Calculated properties

Fe₃(HPO₄)₄·4H₂O (P2₁/c) was studied in hybrid DFT (HSE06), where its size of the largest magnetic moment inside any iron atomic sphere equals 4.07 μ_B.
Within DFT (r2SCAN), Pd₄P (I4₁/a) is found to have an imaginary part of the interband dielectric function at 0.5 eV of 106, an imaginary part of the interband dielectric function at 0.75 eV of 58, an imaginary part of the interband dielectric function at 1 eV of 37, an imaginary part of the interband dielectric function at 1.25 eV of 29, an imaginary part of the interband dielectric function at 1.5 eV of 23 and an imaginary part of the interband dielectric function at 2 eV of 15.
Ca11Mn2N10 (Cm) was studied in DFT (r2SCAN), where its electron DOS effective mass equals 2.8 m_e, its effective DOS N_c (T = 300 K) equals 1.1e+20 per cm³, its energy difference from the first conduction band to the next with the same spin equals 0.08 eV, its exchange splitting between the conduction band minima of the two spin channels equals 0.59 eV, its valence-band hole effective mass equals 5.2 m_e and its hole density-of-states effective mass equals 2.8 m_e.
Within r2SCAN+rVV10, Ca(H₂PO₄)₂·H₂O (P-1) is found to have an elastic modulus c11 of 84.0 GPa, an elastic modulus c12 of 24.4 GPa, an elastic modulus c13 of 46.3 GPa, an elastic modulus c22 of 67.9 GPa, an elastic modulus c23 of 27.4 GPa and an elastic modulus c33 of 66.8 GPa.
Within DFT (r2SCAN), Tl₂SrNpF₈ (Pmmm) is found to have a Np-projected spin moment magnitude from a calculation with spin-orbit coupling of 2.49 μ_B and a total spin magnetic moment with spin-orbit coupling of 2.88 μB per formula unit.
Within DFT (r2SCAN), Y₂Sc₂Sn₂O (I4/mmm) is found to have an electronic density of states N(E_F) with SO coupling of 0.50 per eV per atom.
Within DFT (r2SCAN), K₇Au₃O₂ (I4/mmm) is found to have an energy separation ΔE to the next valence band of 0.00 eV.
C₁₂H₁₁ClN₄O (P-1) was studied in r2SCAN+rVV10, where its elastic modulus c24 equals -2.8 GPa, its elastic modulus c25 equals -0.1 GPa, its elastic modulus c26 equals 1.9 GPa, its elastic modulus c34 equals 1.6 GPa, its elastic modulus c35 equals -6.3 GPa and its elastic modulus c36 equals 2.2 GPa.
Sc₃Zn₂Ga (P-3m1) was studied in DFT (r2SCAN), where its E_form equals -0.51 eV atom⁻¹.
EuCuScS₃ (Cmcm) was studied in r2SCAN+U, where its average on-site plus induced spin moment μ_s per Eu equals 6.99 μ_B.
La₂Pt₄ZnAs₃ (P-4m2) was studied in DFT (r2SCAN), where its electronic density of states N(E_F) with SO coupling equals 0.47 per eV per atom.
Within DFT (r2SCAN), MoRhIr₄ (Cmmm) is found to have an average interband ε₂ between 800 and 2500 nm of 87.
Ta₂NbCo₉ (R-3m) was studied in DFT (r2SCAN), where its volume per atom equals 11.9 Å³ per atom.
Within r2SCAN+rVV10, Na₃Ag₃Sb₂ (R-3m) is found to have an energy separation ΔE to the next valence band of 0.00 eV.
Within DFT (r2SCAN), Pd₃PtSe₄ (P4₂/m) is found to have a bulk modulus of 105 GPa.
Within DFT (r2SCAN), CaPt₃ (R-3m) is found to have an E_form of -0.82 eV atom⁻¹.
Within DFT (r2SCAN), BaMn₂AsN₂ (P-1) is found to have a number of 5p electrons per barium atom in filled states of 6.0, a centre of gravity of the occupied Ba 5p states with respect to the Fermi energy of -13.25 eV, a number of 3d electrons per manganese atom in filled states of 5.5, a centre of gravity of the occupied Mn 3d states with respect to the Fermi energy of -2.99 eV, a number of 4s electrons per arsenic atom in filled states of 1.7 and a centre of gravity of the occupied As 4s states with respect to the Fermi energy of -11.26 eV.
Mg2RuGa3 (R-3m) was studied in DFT (r2SCAN) (remark: metallic, and in good metals electrons carry most of the heat), where its electronic thermal conductivity from the Wiedemann–Franz law at 300 K equals 24 W/mK, its bulk modulus divided by modulus of rigidity equals 1.67, its longitudinal speed of sound equals 5.57 km s⁻¹, its shear-wave speed c_s equals 3.22 km s⁻¹, its average speed of sound equals 3.57 km s⁻¹, its Debye temperature (Θ_D) equals 419 K and its κ_ph,min equals 1.0 W/mK.
Within DFT (r2SCAN), Sc₂VPt₉ (P4/mmm) is found to have a density of states at the Fermi level of 0.65 per eV per atom.
Within DFT (r2SCAN), NaNS₂O₄F₂ (P2₁/c) is found to have a modulus of rigidity (G) of 5.6 GPa, a Young's modulus E of 14.7 GPa, a Poisson's ratio (μ) of 0.31, a crystal density of 2.34 g/cm³, a bulk modulus (K) of 10.8 GPa and a universal elastic anisotropy (A_U) of 2.5.
CuMnIn₄S₈ (R3m) was studied in DFT (r2SCAN), where its ρ × λ (worst axis) equals 265 ×10⁻¹⁶ Ω m² and its charge-current spin polarization P_j equals 100 %.
Within r2SCAN+rVV10, Nb2NiS5 (Cmcm) is found to have a number of 3d electrons per nickel atom in filled states of 8.7, a centre of gravity of the occupied Ni 3d states with respect to the Fermi energy of -2.39 eV, a number of 4d electrons per niobium atom in filled states of 3.9, a number of 3p electrons per sulfur atom in filled states of 4.4 and a centre of gravity of the occupied S 3p states with respect to the Fermi energy of -3.58 eV.
Within DFT (r2SCAN), Ir₂ZnIn₄ (R-3m) is found to have a number of 5d electrons per iridium atom in filled states of 8.3, a centre of gravity of the occupied Ir 5d states with respect to the Fermi energy of -2.52 eV, a number of 3d electrons per zinc atom in filled states of 10, a centre of gravity of the occupied Zn 3d states with respect to the Fermi energy of -7.26 eV, a number of 5s electrons per indium atom in filled states of 1.2 and a centre of gravity of the occupied In 5s states with respect to the Fermi energy of -5.80 eV.
Y₂Pt₃AlGe₄ (P-4m2) was studied in DFT (r2SCAN), where its E_form equals -0.89 eV atom⁻¹.